NaK2AgO2 (space group No. 139); hybrid DFT (HSE06); formation enthalpy: -0.9 eV per atom
Hf2SnS4Se2 (space group P-3m1), +1.8% shear strain between [0001] and [1-100]; r2SCAN+D3(BJ); min. optical phonon freq. at Γ (imag. as negative): 15.47 cm^-1
LaIn2BiTe4 (space group No. 10), under biaxial strain of +1.2% in the (001) plane; DFT-PBEsol; min. optical phonon freq. at Γ (imag. as negative): 22.02 cm^-1
CdZn4Te5 (space group No. 156), under biaxial strain of +2% in the (0001) plane; r2SCAN+rVV10; volume: 30 Å³ per atom
Mg2YPd3 (space group P4/mmm); DFT (r2SCAN); ρ × λ parallel to the c axis: 8.898 10⁻¹⁶ Ω m²
Ir6SiGe (space group I-42m); DFT (r2SCAN); density of states N(E) averaged over approximately EF ± 0.2 eV: 0.539 states/eV per atom
Cu2SiS3 (space group No. 44); hybrid DFT (HSE06); volume: 18 Å³ per atom
ScZrW4 (space group No. 216), under biaxial strain of -2.25% in the (111) plane; vdW-DF3-opt2; density of states N(E) averaged over approximately EF ± 0.2 eV: 0.667 states/eV per atom; total energy per atom referenced to zero strain: 21.14 meV per atom; ⟨σ∥⟩ (tension positive): -8.432 GPa
CdZn3S2Te2 (space group R3m); DFT-PBEsol; volume: 25 Å³ per atom
In7N3As3Sb (space group No. 44), [001] axis strained uniaxially by -1.6%; PET-OMAD-S (machine-learned potential); volume: 23 Å³ per atom
Sc2GaAlN4 (space group No. 123), pressurized to 2.5 GPa; HLE17; calculated electronic band gap: 0.8 eV
WCu4Al (space group Cmmm); MS-PBEl; formation enthalpy: 0.1 eV per atom
WOBr2I2 (space group No. 12); rVV10; density of states N(E) averaged over approximately EF ± 0.2 eV: 0.140 states/eV per atom; Voigt–Reuss–Hill shear modulus: 17.60 GPa; isotropic Young's modulus in the Voigt–Reuss–Hill (VRH) scheme: 44.50 GPa; ν_VRH: 0.264
Sc2Ti3N4 (space group No. 164); DFT (r2SCAN); crystallographic density Dx: 4.764 g/cc; mean nearest-neighbour distance: 2.135 Å; lattice parameter a: 3.064 Å; unit-cell parameter c: 12.41 Å; mean first-shell distance at the Ti site: 2.112 Å
Ga4PAsSb2 (space group No. 25), [010] axis strained uniaxially by +1.5%; AM05; total energy per atom referenced to zero strain: 1.560 meV per atom; uniaxial stress (tension positive): 1.332 GPa
TaMnRu2 (space group No. 123); PET-OMat-S (machine-learned potential); volume: 15 Å³ per atom
CdGa2O4 (space group No. 227), keeping the CdIn2O4 lattice; r2SCAN+D3(BJ); min. optical phonon freq. at Γ (imag. as negative): 79.68 cm^-1; mean electronic dielectric constant ε∞: 4.888; n_avg (long-wavelength limit, mean over directions): 2.211; optical anisotropy Δn (ne − no): 0.000
TaNi (space group No. 129); DFT (LDA); volume: 14 Å³ per atom
Si2CGe (space group No. 25), [010] axis strained uniaxially by -2.25%; optB86b-vdW; density of states N(E) averaged over approximately EF ± 0.2 eV: 0.082 states/eV per atom; uniaxial stress (tension positive): -4.014 GPa
Na3Ag3As2 (space group R-3m); DFT-PBEsol (remark: doubtful: the gap is so narrow that the bands may be inverted); electron band mass: 0.13 m_0
HfTiNbCu (space group No. 99); DFT (r2SCAN); volume: 17 Å³ per atom
Al5N2SbP2 (space group No. 8); DFT (LDA); density of states N(E) averaged over approximately EF ± 0.4 eV: 0.105 states/eV per atom
Mg2SiGeSe6 (space group No. 146); rMS-RPBEl; electron band mass: 0.10 m_0
Co4Ni (space group Immm); DFT (r2SCAN); density of states N(E) averaged over approximately EF ± 0.2 eV: 0.864 states/eV per atom; spin polarization around the Fermi energy: -68.11 %; maximum local spin moment: 1.967 Bohr magnetons